Computed values

* Pb2Si3C3Sn2 (R3m): LDA unit-cell parameter a 3.205 angstrom, lattice parameter c 59.67 angstrom, mass density 7.245 g/cm^3, avg. NN distance rNN 2.251 angstrom, d_min(C–first shell) 1.830 angstrom, maximum first-shell C–neighbour separation r_max 2.057 angstrom
* ZnTiCO (R3m): PBE unit-cell parameter a 3.418 angstrom, lattice parameter c 15.24 angstrom, mass density 4.564 g/cm^3, avg. NN distance rNN 1.927 angstrom, d_min(O–first shell) 2.024 angstrom, maximum first-shell O–neighbour separation r_max 2.024 angstrom
* beta-Ge3N4, +0.5% equibiaxial strain in (0001): PBEsol unit-cell parameter a 8.097 angstrom, lattice parameter c 3.078 angstrom, mass density 5.206 g/cm^3, avg. NN distance rNN 1.842 angstrom, d_min(Ge–first shell) 1.841 angstrom, maximum first-shell Ge–neighbour separation r_max 1.856 angstrom; vs expt.: unstrained Ge3N4 (rhombohedral, R-3): density 5.25 g/cm³ (pycnometry); unstrained Ge3N4 (β, P63/m): a = 8.028, c = 3.077 Å
* Ag2In (P63/mmc), at 6 GPa: PBE unit-cell parameter a 4.725 angstrom, lattice parameter c 5.712 angstrom, mass density 9.941 g/cm^3, avg. NN distance rNN 2.771 angstrom, mean first-shell distance at the Ag site 3.001 angstrom